Within DFT-HSE06, Sb substituting for Te (next to 4 Hg) in CdHg4Te5 in I-4 (1 in 15) is found to have a calculated gap between filled and empty levels of 0.000 eV.
A (100) film of MgPt2In (about 8 Å thick ({110} on the underlying tetragonal axes), with Al for the outermost In) was studied in DFT-PBEsol, where its work function equals 4.4 eV.
Within DFT-HSE06, the (110) surface of Mn₂CoZn in #216 (t_film = 4.0 Å) is found to have a calculated band gap of 0.0 eV.
Within r2SCAN50, the Ge_{Nb} defect in monoclinic double perovskite Sr₂InNbO₆ (substituted fraction x = 1/4) is found to have a calculated widest gap near the Fermi level of 4.886 eV, a calculated gap between filled and empty levels of 2.968 eV, a net spin moment of the cell of 1 μB and a largest spin moment on one atom of 0.280 μB.
Rh substituting for P in CuPN2 in I-42d (25% Rh) was studied in DSH, where its calculated gap between filled and empty levels equals 1.601 eV.
Within DFT-HSE06, the (110) surface of Cu₂ZrS₃ in #12 (t_film = 10.9 Å) is found to have a surface energy of 0.5 J/m2.
The neutral Clᵢ defect in Tl₂MnGeCl₆ in #148 (periodic cell with 30 atoms) was studied in PBEsol+DMFT (remark: not the ground state), where its largest lasting moment of a d shell in the paramagnet equals 4.842 μB and its largest instantaneous moment of a d shell equals 4.858 μB.
The neutral Biᵢ defect in CaLa₂CoBi in #123 (periodic cell with 30 atoms) was studied in DFT-HSE06, where its density of states within about 0.4 eV of the Fermi level equals 0.497 states/eV per atom.
ScSn₃ in #194 was studied in DFT-r2SCAN, where its density equals 6.765 g/cm³, its mean distance to the nearest neighbour equals 3.123 Å, its lattice constant a equals 6.294 Å, its lattice constant c equals 5.739 Å and its mean distance from Sn to its 12 nearest neighbours equals 3.273 Å.
The (0001) surface of Ru₂Co in #164 (t_film = 6.3 Å) was studied in PBEsol+DMFT, where its largest lasting moment of a d shell in the paramagnet equals 0.537 μB, its largest instantaneous moment of a d shell equals 1.620 μB and its mass enhancement of the quasiparticles equals 1.580.
Within DFT-r2SCAN, the neutral v_{C} defect (site 4 of 8) in Ta₄MoSi₃C₈ in #156 (48-atom supercell, elemental reference states) is found to have a defect formation energy of 1.0 eV.
Experimentally, bulk HfO2 (phase not stated) has a band gap of 5.5 eV. The (010) surface of HfO₂ in #60 (t_film = 11.4 Å) was studied in DFT-HSE06, where its calculated band gap equals 5.8 eV.
Within DFT-r2SCAN, the (010) surface of MgY₃Ir₂RhZn₂ in #38 (t_film = 6.2 Å) is found to have a surface energy of 1.6 J/m2.
Within DFT-PBEsol, the (112̄0) surface of BaRh₂Zn in #160 (t_film = 8.7 Å) is found to have a work function of 3.4 eV.
Within DFT-HSE06, the (101) surface of Cs₂PoCl₂Br₄ in #139 (t_film = 18.8 Å) is found to have a calculated band gap of 3.6 eV.
Within DFT-r2SCAN, the neutral Cu_{Cr} defect in CrCu₇ in #225 (32-atom host supercell, Cu-rich regime) is found to have a defect formation energy of 0.0 eV.
BaMoWO₆ in #149 was studied in DFT-r2SCAN, where its volume equals 15 Å³/atom.
Within HISS, a slab model of the (0001) surface of Mn₃Fe (film thickness ca. 12 Å, {0001} surface in the underlying hexagonal setting) is found to have a work function of 5.1 eV.
Within DFT-HSE06, CaNi2Cu4 in I4/mmm is found to have a density of states within about 0.2 eV of the Fermi level of 0.320 states/eV per atom.
The (100) surface of TiCoGe₂ in #129 (t_film = 7.4 Å) was studied in DFT-r2SCAN, where its surface energy equals 1.7 J/m2.
Within HSE12s, the (112̄0) surface of RbBrF₂ in #166 (t_film = 4.6 Å) is found to have an ionization energy of 7.7 eV.
Y6ScGaN8 in R-3m was studied in HSEsol, where its calculated widest gap near the Fermi level equals 1.130 eV and its calculated gap between filled and empty levels equals 1.130 eV.
The (001) surface of AgBO2 in C2/c (9.5 Å film) was studied in DFT-r2SCAN, where its ionization energy equals 6.6 eV.
Ca₃AuSn₃Ge₂ in #189 was studied in DFT-PBEsol (remark: without LO-TO splitting), where its top optical phonon equals 182 cm-1.